Simulation summary

According to RPBE//rev-vdW-DF2, SiCl4 adsorbed on Si-terminated IrSi(011) (axes b < a < c) with 5.1 F per nm² adsorbed beforehand (1.57 nm² cell) (remark: the same calculation in rev-vdW-DF2 missed its lab check on clean surfaces) has a binding energy to the surface (negative if bound) of 0.50 eV and a ΔΔE_ads vs. clean surface (positive = weaker binding) of 0.22 eV.
At the binary-encounter-Bethe (BEB) theory on G0W0 levels//ωB97X-D3(BJ) level, gaseous TaOCl2 (name: dichlorooxotantalum) (remark: not checked against measurements) shows an electron-impact ionisation rate coefficient for Maxwellian electrons at kT = 2 eV of 2.5e-16 m³/s, an electron-impact ionisation rate coefficient for Maxwellian electrons at kT = 3 eV of 2.3e-15 m³/s, an electron-impact ionisation rate coefficient for Maxwellian electrons at kT = 5 eV of 1.6e-14 m³/s and an electron-impact ionisation rate coefficient for Maxwellian electrons at kT = 10 eV of 8.6e-14 m³/s.
According to r2SCAN+rVV10, the reaction Si-O + CH3OH → Si-OCH3 + H-O of one molecule with one Si-O bond in amorphous Zn2SiO4 network (at one 1.66 Å bond picked as typical, with the attacked Si bonded to 4 O, and the leaving O to 2 Si and 1 Zn at angles of 120° and 121° to the bond) (remark: a learned potential made the glass; other bonds change too; includes a lasting rearrangement of the glass) has a ZPE(pre-reaction complex) − ZPE(free molecule) − ZPE(empty glass) of 0.19 eV and a ZPVE contribution to the reaction energy ΔEr (w.r.t. the gas-phase reactant and guest-free glass) of 0.13 eV.
According to DFT-PBEsol, HfO2:(Si,Sn) in the polar Pca2₁ phase, on 6.25% and 6.25% of cation sites respectively (stress-free, one quasi-random Hf28Si2Sn2O64 cell, uniform polarization reversal with oxygen crossing the cation planes, through Pbcm) (remark: the same calculation in r2SCAN+rVV10 missed its lab check; the polar phase is strongly distorted; real films switch at far lower fields) has an ideal coercive field from the steepest point of the switching energy profile, forward of 19.8 MV/cm and an intrinsic coercive field from max. dE/dP along the path, backward switching of 21.0 MV/cm.
According to harmonic transition-state theory on optB88-vdW//rev-vdW-DF2, AlI3* → AlI2* + I* on Br-precovered Al/Sc-terminated Al3Sc(111) (7.7 Br/nm²) (1.16 nm² cell) (remark: the same calculation in rev-vdW-DF2 missed its lab check on clean surfaces' barriers; may be too fast, as any rise to the separated fragments isn't counted) has a log₁₀ of the forward rate constant kf (s⁻¹) at 200 °C of -3.9, a log₁₀ of the forward rate constant kf (s⁻¹) at 300 °C of -1.0, a log₁₀ of the forward rate constant kf (s⁻¹) at 400 °C of 1.0 and a log10 of the reactive sticking coefficient at 300 °C, neglecting site blocking by the layer of -11.2.
At the LAK on r2SCAN geometries level, a Ga atom (bonded to 4 O; 3.80 Å from the defect) at an O vacancy holding one H (charge +1; as H on metal; the missing O was bonded to 3 Ga and 1 Zn; nearest metals Ga at 1.7 Å, Ga at 2.1 Å, Ga at 2.3 Å, Zn at 2.8 Å and Ga at 3.5 Å) in amorphous Ga-Zn-O with Ga:Zn = 5:1 (remark: such values missed their lab check; a learned potential made the glass) shows a C_Q (e²qQ/h) of ⁷¹Ga of -18.6 MHz.
According to RPBE//r2SCAN+rVV10, the reaction Sn(CF3COO)4* → Sn vacancy + Sn(CF3COO)4(g) at a top Sn atom (originally bonded to 5 O and 1 F) on fluorinated rutile SnO2(110), with 9.3 F per nm² (1.29 nm² cell) (remark: not checked against measurements; a state may be metastable; sensitive to the slab's thickness) has a desorption energy of the etching product of -0.28 eV.
At the RPBE on r2SCAN geometries level, Sn_{Mo} in MoN (Pnma, orthorhombic) (remark: not checked against measurements; the perfect host can distort, which makes this less sure) shows a heat of solution of tin (references: bulk Sn and bulk Mo) of 4.09 eV.